Calculated properties

Calculations on NdPtAsO (P4/nmm) with r²SCAN+rVV10 yield a volume of 17.8 Å³/atom. With r2SCAN, we obtain for Pt2ZnGe3 (P-4m2) a volume of 17.8 Å³/atom.